First-principles data

[r²SCAN+rVV10//rev-vdW-DF2] cyclo[CH(SiH3)CHCHCHCH]/PtSi(011), Si-terminated (axes b < a < c) (remark: the same calculation in rev-vdW-DF2 missed its lab check on binding energies): free energy of adsorption with harmonic vibrational contributions at 200 °C and 10 Pa = -0.95 eV, free energy of adsorption with harmonic vibrational contributions at 300 °C and 10 Pa = -0.66 eV, free energy of adsorption with harmonic vibrational contributions at 400 °C and 10 Pa = -0.38 eV
[r²SCAN+rVV10//rev-vdW-DF2] CH3NCO on Cu(111) (remark: the same calculation in rev-vdW-DF2 missed its lab check on binding energies): free energy of adsorption with harmonic vibrational contributions at 200 °C and 10 Pa = 0.62 eV, free energy of adsorption with harmonic vibrational contributions at 300 °C and 10 Pa = 0.89 eV, free energy of adsorption with harmonic vibrational contributions at 400 °C and 10 Pa = 1.16 eV
[r²SCAN+rVV10//rev-vdW-DF2] CH3Cl on the Si/Ti-terminated (0001) surface of Ti5Si3 (remark: the same calculation in rev-vdW-DF2 missed its lab check on binding energies; run without spin, with rev-vdW-DF2's change with spin added; the program warned about an electronic state; some starts fell apart, so it may be short-lived): free energy of adsorption with harmonic vibrational contributions at 200 °C and 10 Pa = 0.29 eV, free energy of adsorption with harmonic vibrational contributions at 300 °C and 10 Pa = 0.51 eV, free energy of adsorption with harmonic vibrational contributions at 400 °C and 10 Pa = 0.72 eV
[r²SCAN+rVV10//rev-vdW-DF2] Al(Me-amd)(C2H5)2 adsorbed on Al/Rh-terminated RhAl(110), Me-amd: N,N'-dimethylacetamidinate (remark: the same calculation in rev-vdW-DF2 missed its lab check on binding energies): free energy of adsorption with harmonic vibrational contributions at 200 °C and 10 Pa = -0.36 eV, free energy of adsorption with harmonic vibrational contributions at 300 °C and 10 Pa = -0.01 eV, free energy of adsorption with harmonic vibrational contributions at 400 °C and 10 Pa = 0.33 eV
[rev-vdW-DF2] Si-terminated MoSi2(10-11) slab (hexagonal bulk structure) with SiBr2 adsorbed (remark: this method missed its lab check on binding energies; some starts fell apart, so it may be short-lived): free energy of adsorption with harmonic vibrational contributions at 200 °C and 10 Pa = -1.10 eV, free energy of adsorption with harmonic vibrational contributions at 300 °C and 10 Pa = -0.84 eV, free energy of adsorption with harmonic vibrational contributions at 400 °C and 10 Pa = -0.57 eV
[optB88-vdW//rev-vdW-DF2] SiI2 on Mo(111) (remark: the same calculation in rev-vdW-DF2 missed its lab check on binding energies): free energy of adsorption with harmonic vibrational contributions at 200 °C and 10 Pa = -2.73 eV, free energy of adsorption with harmonic vibrational contributions at 300 °C and 10 Pa = -2.46 eV, free energy of adsorption with harmonic vibrational contributions at 400 °C and 10 Pa = -2.20 eV
[optB88-vdW//rev-vdW-DF2] AlCl adsorbed on Ir(111) (remark: the same calculation in rev-vdW-DF2 missed its lab check on binding energies): free energy of adsorption with harmonic vibrational contributions at 200 °C and 10 Pa = -2.32 eV, free energy of adsorption with harmonic vibrational contributions at 300 °C and 10 Pa = -2.09 eV, free energy of adsorption with harmonic vibrational contributions at 400 °C and 10 Pa = -1.86 eV
[optB88-vdW//rev-vdW-DF2] TiF3 adsorbed on Al-terminated γ-TiAl(110) (remark: the same calculation in rev-vdW-DF2 missed its lab check on binding energies): free energy of adsorption with harmonic vibrational contributions at 200 °C and 10 Pa = -1.32 eV, free energy of adsorption with harmonic vibrational contributions at 300 °C and 10 Pa = -1.04 eV, free energy of adsorption with harmonic vibrational contributions at 400 °C and 10 Pa = -0.76 eV
[rev-vdW-DF2] SiF3CH3 on Si-terminated C54-TiSi2(111) (remark: this method missed its lab check on binding energies): free energy of adsorption with harmonic vibrational contributions at 200 °C and 10 Pa = 0.86 eV, free energy of adsorption with harmonic vibrational contributions at 300 °C and 10 Pa = 1.09 eV, free energy of adsorption with harmonic vibrational contributions at 400 °C and 10 Pa = 1.31 eV
[optB88-vdW//rev-vdW-DF2] RuO4 on Ru(0001) (remark: the same calculation in rev-vdW-DF2 missed its lab check on binding energies; some starts fell apart, so it may be short-lived): free energy of adsorption with harmonic vibrational contributions at 200 °C and 10 Pa = -3.49 eV, free energy of adsorption with harmonic vibrational contributions at 300 °C and 10 Pa = -3.25 eV, free energy of adsorption with harmonic vibrational contributions at 400 °C and 10 Pa = -3.00 eV
[RPBE//rev-vdW-DF2] CH2CNH adspecies on the Si-terminated (011) surface of IrSi (cell axes b < a < c) (remark: the same calculation in rev-vdW-DF2 missed its lab check on binding energies): free energy of adsorption with harmonic vibrational contributions at 200 °C and 10 Pa = -0.16 eV, free energy of adsorption with harmonic vibrational contributions at 300 °C and 10 Pa = 0.14 eV, free energy of adsorption with harmonic vibrational contributions at 400 °C and 10 Pa = 0.43 eV
[rev-vdW-DF2] EtCpH adsorbed on Ni/Si-terminated NiSi(010) (axes b < a < c), EtCpH: 1-ethylcyclopentadiene (remark: this method missed its lab check on binding energies): free energy of adsorption with harmonic vibrational contributions at 200 °C and 10 Pa = -0.93 eV, free energy of adsorption with harmonic vibrational contributions at 300 °C and 10 Pa = -0.63 eV, free energy of adsorption with harmonic vibrational contributions at 400 °C and 10 Pa = -0.32 eV
[optB88-vdW//rev-vdW-DF2] CH3C(CH3)O on W(110) (remark: the same calculation in rev-vdW-DF2 missed its lab check on binding energies): free energy of adsorption with harmonic vibrational contributions at 200 °C and 10 Pa = -0.59 eV, free energy of adsorption with harmonic vibrational contributions at 300 °C and 10 Pa = -0.31 eV, free energy of adsorption with harmonic vibrational contributions at 400 °C and 10 Pa = -0.02 eV
[RPBE//rev-vdW-DF2] ScI3 on the Sc/Si-terminated ScSi(010) surface (c < a < b setting) (remark: the same calculation in rev-vdW-DF2 missed its lab check on binding energies): free energy of adsorption with harmonic vibrational contributions at 200 °C and 10 Pa = -1.48 eV, free energy of adsorption with harmonic vibrational contributions at 300 °C and 10 Pa = -1.20 eV, free energy of adsorption with harmonic vibrational contributions at 400 °C and 10 Pa = -0.92 eV
[optB88-vdW//rev-vdW-DF2] BCl3 on Co(0001) (remark: the same calculation in rev-vdW-DF2 missed its lab check on binding energies): free energy of adsorption with harmonic vibrational contributions at 200 °C and 10 Pa = -0.03 eV, free energy of adsorption with harmonic vibrational contributions at 300 °C and 10 Pa = 0.21 eV, free energy of adsorption with harmonic vibrational contributions at 400 °C and 10 Pa = 0.45 eV
[r²SCAN+rVV10//rev-vdW-DF2] N2H4 adsorbed on the Mo/N-terminated (001) surface of β-Mo2N (remark: the same calculation in rev-vdW-DF2 missed its lab check on binding energies): free energy of adsorption with harmonic vibrational contributions at 200 °C and 10 Pa = -0.60 eV, free energy of adsorption with harmonic vibrational contributions at 300 °C and 10 Pa = -0.33 eV, free energy of adsorption with harmonic vibrational contributions at 400 °C and 10 Pa = -0.07 eV
[rev-vdW-DF2] H2 on the N/Ti-terminated (100) surface of TiN (remark: this method missed its lab check on binding energies): free energy of adsorption with harmonic vibrational contributions at 200 °C and 10 Pa = 0.79 eV, free energy of adsorption with harmonic vibrational contributions at 300 °C and 10 Pa = 0.97 eV, free energy of adsorption with harmonic vibrational contributions at 400 °C and 10 Pa = 1.14 eV
[rev-vdW-DF2] AlH3(N(CH3)3)* on Al-terminated Al3Ta(110) (remark: this method missed its lab check on binding energies): free energy of adsorption with harmonic vibrational contributions at 200 °C and 10 Pa = -0.25 eV, free energy of adsorption with harmonic vibrational contributions at 300 °C and 10 Pa = 0.03 eV, free energy of adsorption with harmonic vibrational contributions at 400 °C and 10 Pa = 0.30 eV
[RPBE//rev-vdW-DF2] HN(CH3)2 adsorbed on Al/Sc-terminated Al3Sc(111) (remark: the same calculation in rev-vdW-DF2 missed its lab check on binding energies): free energy of adsorption with harmonic vibrational contributions at 200 °C and 10 Pa = 0.78 eV, free energy of adsorption with harmonic vibrational contributions at 300 °C and 10 Pa = 1.02 eV, free energy of adsorption with harmonic vibrational contributions at 400 °C and 10 Pa = 1.26 eV
[rev-vdW-DF2] TiF3 surface species on an Al3Ti(110) slab with aluminum termination (remark: this method missed its lab check on binding energies): free energy of adsorption with harmonic vibrational contributions at 200 °C and 10 Pa = -1.08 eV, free energy of adsorption with harmonic vibrational contributions at 300 °C and 10 Pa = -0.79 eV, free energy of adsorption with harmonic vibrational contributions at 400 °C and 10 Pa = -0.51 eV
[rev-vdW-DF2] cyclo[CH2CH2CH2CH2CH2] adsorbed on Si-terminated ZrSi2(021) (axes c < a < b) (remark: this method missed its lab check on binding energies): free energy of adsorption with harmonic vibrational contributions at 200 °C and 10 Pa = 0.75 eV, free energy of adsorption with harmonic vibrational contributions at 300 °C and 10 Pa = 0.98 eV, free energy of adsorption with harmonic vibrational contributions at 400 °C and 10 Pa = 1.21 eV
[RPBE//rev-vdW-DF2] SiH3Cl/TiSi(210) (Si termination, lattice parameters b < c < a) (remark: the same calculation in rev-vdW-DF2 missed its lab check on binding energies): free energy of adsorption with harmonic vibrational contributions at 200 °C and 10 Pa = 0.74 eV, free energy of adsorption with harmonic vibrational contributions at 300 °C and 10 Pa = 1.00 eV, free energy of adsorption with harmonic vibrational contributions at 400 °C and 10 Pa = 1.26 eV
[rev-vdW-DF2] WCl3 adspecies on the Si termination of tetragonal WSi2(112) (remark: this method missed its lab check on binding energies): free energy of adsorption with harmonic vibrational contributions at 200 °C and 10 Pa = -3.87 eV, free energy of adsorption with harmonic vibrational contributions at 300 °C and 10 Pa = -3.59 eV, free energy of adsorption with harmonic vibrational contributions at 400 °C and 10 Pa = -3.31 eV
[RPBE//rev-vdW-DF2] HCHO on the Al/Co-terminated (110) surface of CoAl (remark: the same calculation in rev-vdW-DF2 missed its lab check on binding energies): free energy of adsorption with harmonic vibrational contributions at 200 °C and 10 Pa = 0.40 eV, free energy of adsorption with harmonic vibrational contributions at 300 °C and 10 Pa = 0.67 eV, free energy of adsorption with harmonic vibrational contributions at 400 °C and 10 Pa = 0.93 eV
[r²SCAN+rVV10//rev-vdW-DF2] CH3C(O)CHCCH2 on the Al/Ir-terminated (110) surface of IrAl (remark: the same calculation in rev-vdW-DF2 missed its lab check on binding energies): free energy of adsorption with harmonic vibrational contributions at 200 °C and 10 Pa = -1.47 eV, free energy of adsorption with harmonic vibrational contributions at 300 °C and 10 Pa = -1.16 eV, free energy of adsorption with harmonic vibrational contributions at 400 °C and 10 Pa = -0.85 eV
[r²SCAN+rVV10//rev-vdW-DF2] SiHI3 on the Co/Si-terminated (100) surface of CoSi (remark: the same calculation in rev-vdW-DF2 missed its lab check on binding energies; an adsorbate has partly split; some starts fell apart, so it may be short-lived; the slab's lower magnetic state isn't used): free energy of adsorption with harmonic vibrational contributions at 200 °C and 10 Pa = -1.66 eV, free energy of adsorption with harmonic vibrational contributions at 300 °C and 10 Pa = -1.39 eV, free energy of adsorption with harmonic vibrational contributions at 400 °C and 10 Pa = -1.12 eV
[r²SCAN+rVV10//rev-vdW-DF2] RhCl(PF3)2 adsorbed on Rh(211) (remark: the same calculation in rev-vdW-DF2 missed its lab check on binding energies; a bond is so stretched that an adsorbate may be little more than its pieces; some starts fell apart, so it may be short-lived; the slab's lower magnetic state isn't used): free energy of adsorption with harmonic vibrational contributions at 200 °C and 10 Pa = -3.43 eV, free energy of adsorption with harmonic vibrational contributions at 300 °C and 10 Pa = -3.15 eV, free energy of adsorption with harmonic vibrational contributions at 400 °C and 10 Pa = -2.87 eV
[rev-vdW-DF2] SiH3N(CH3)2 surface species on a Mo3Si(110) slab with silicon termination (remark: this method missed its lab check on binding energies): free energy of adsorption with harmonic vibrational contributions at 200 °C and 10 Pa = -0.78 eV, free energy of adsorption with harmonic vibrational contributions at 300 °C and 10 Pa = -0.48 eV, free energy of adsorption with harmonic vibrational contributions at 400 °C and 10 Pa = -0.18 eV
[r²SCAN+rVV10//rev-vdW-DF2] NiCp(NO) adsorbed on Ni-terminated δ-Ni2Si(100) (axes b < a < c) (remark: the same calculation in rev-vdW-DF2 missed its lab check on binding energies): free energy of adsorption with harmonic vibrational contributions at 200 °C and 10 Pa = -1.95 eV, free energy of adsorption with harmonic vibrational contributions at 300 °C and 10 Pa = -1.67 eV, free energy of adsorption with harmonic vibrational contributions at 400 °C and 10 Pa = -1.40 eV
[r²SCAN+rVV10//rev-vdW-DF2] Al(N(CH3)2)2(Me-amd) adsorbed on Al-terminated RuAl(100), Me-amd: N,N'-dimethylacetamidinate (remark: the same calculation in rev-vdW-DF2 missed its lab check on binding energies): free energy of adsorption with harmonic vibrational contributions at 200 °C and 10 Pa = -1.02 eV, free energy of adsorption with harmonic vibrational contributions at 300 °C and 10 Pa = -0.62 eV, free energy of adsorption with harmonic vibrational contributions at 400 °C and 10 Pa = -0.22 eV
[optB88-vdW//rev-vdW-DF2] Al(N(CH3)2)2(Me-amd)* on Al–Ni-terminated NiAl(110), Me-amd: N,N'-dimethylacetamidinate (remark: the same calculation in rev-vdW-DF2 missed its lab check on binding energies): free energy of adsorption with harmonic vibrational contributions at 200 °C and 10 Pa = -0.47 eV, free energy of adsorption with harmonic vibrational contributions at 300 °C and 10 Pa = -0.07 eV, free energy of adsorption with harmonic vibrational contributions at 400 °C and 10 Pa = 0.32 eV
[rev-vdW-DF2] adsorbed AlHI2 on Al-terminated θ-CuAl2(001) (remark: this method missed its lab check on binding energies): free energy of adsorption with harmonic vibrational contributions at 200 °C and 10 Pa = -0.66 eV, free energy of adsorption with harmonic vibrational contributions at 300 °C and 10 Pa = -0.39 eV, free energy of adsorption with harmonic vibrational contributions at 400 °C and 10 Pa = -0.13 eV